DFT results

DD-RSH-CAM predicts that interstitial P in h-BN (P63/mmc) (remark: a lower state may be missing; this method missed its lab check) has a (−3/−1) charge transition level above the VBM of 5.22 eV and a (−3/−1) charge transition level below the CBM of 1.51 eV.
ωB97M-V/SMD//B3LYP-D4 predicts that the aqueous oxidation of the Ge-Ge bond of Ge(OGeH3)2(GeH3)-GeH3 (a cluster model of germanium under its native oxide) by H2O2 (3 further explicit waters, etchant at 1 mol/L, multistep oxidation) (remark: this method missed its lab check) has a ΔG of the reactant complex vs. separated reactants (25 °C) of 18.3 kJ/mol, a G(adduct intermediate) − G(separated reactants) at 25 °C of 87.8 kJ/mol, a Gibbs free energy of TS2 (Ge–O bond formation, Ge–Ge and O–O bond cleavage) relative to the separated reactants at 25 °C of 130.9 kJ/mol and a Gibbs energy ΔG of the post-reactive complex relative to the reactants at infinite separation (25 °C) of -366.0 kJ/mol.
r2SCAN+rVV10 predicts that a single Au adatom on Cu(111) under 1.5% of biaxial compression (remark: this method missed its lab check on metal adatoms) has an adsorption energy relative to the free atom (negative = bound) of -3.414 eV.
RPBE + transition-state theory with r2SCAN vibrations gives Al3Hf (I4/mmm) (0.2 at.% excess Al, D022 structure) (remark: the same calculation in r2SCAN missed its lab check on diffusion in compounds; a lower path may exist) a local Arrhenius slope −k_B ∂ln D/∂(1/T) at 300 °C for net-transport, non-tracer D of Al along c of 1.76 eV, a log₁₀ of the c-axis Al diffusivity for net mass transport (not the tracer diffusivity) in cm²/s at 100 °C of -26.1, a log₁₀ of the c-axis Al diffusivity for net mass transport (not the tracer diffusivity) in cm²/s at 300 °C of -17.8 and a log₁₀ of the c-axis Al diffusivity for net mass transport (not the tracer diffusivity) in cm²/s at 400 °C of -15.5.
DFT (r2SCAN) gives an In atom (bonded to 5 O and 1 H; to 6 O without the defect; 2.04 Å from the defect) at an O vacancy holding one H (charge +1; as H on metal; the missing O was bonded to 1 In and 2 Zn; nearest metals Zn at 1.9 Å, Zn at 2.0 Å, In at 2.1 Å, In at 3.3 Å and Ga at 3.4 Å) in amorphous In-Ga-Zn oxide (In:Ga:Zn = 3:1:2) (remark: such values missed their lab check, which had only other elements; a learned potential made the glass; the sign means little, as η is near 1) a ¹¹⁵In NMR quadrupolar coupling parameter C_Q of 49 MHz and an EFG asymmetry parameter η of 0.99.
hybrid DFT (HSE06) predicts that Sc on Hf's site next to interstitial Cu in monoclinic HfO2 (P21/c) (charge -1, spin 1/2, about C1 symmetry, nucleus: Cu with 3 O at 1.94 to 2.27 Å, 1 Sc at 2.58 Å and 3 Hf at 2.58 to 2.75 Å, part of the defect and with the most spin) (remark: not checked against measurements; this charge is never the stable one) has a ⁶³Cu quadrupole coupling constant C_Q of -47.2 MHz and an EFG asymmetry parameter η of 0.38.
DFT (r2SCAN) predicts that a Ge dangling bond (backed by two Ge and one O) with added OH near the interface of GeO2 on Ge(001) (0.8 Å into the Ge from interface 1) (remark: one site in one model; the passivant also bonds to other atoms; its depth differs with its charge; this method missed its lab check) has a r(O-H) at charge 0 of 0.982 Å, a harmonic O-H bond-stretching frequency, q = 0 of 3442 1/cm, an anharmonic oxygen-hydrogen stretching wavenumber, charge 0 of 3189 1/cm, a harmonic O–D stretching frequency, charge state 0 of 2506 1/cm and an O-D local vibrational mode (LVM) frequency with anharmonic correction, charge state 0 of 2373 1/cm.
ωB97M-V/SMD//B3LYP-D4 gives Si-N bond breaking by H3PO4(aq) in SiCN modeled as a SiF3-NHCH3 cluster (3 further explicit waters, etchant at 1 mol/L, associative path) (remark: this method missed its lab check) a ΔE_elec of hydrogen-transfer TS4 relative to infinitely separated reactants of -136.1 kJ/mol, an electronic energy of INT4 (adduct) relative to the separated reactants of -136.6 kJ/mol, a ΔE_elec of TS5 (Si-N bond rupture) relative to infinitely separated reactants of -63.1 kJ/mol and a ΔE_el(separated reactants → product complex) of -171.2 kJ/mol.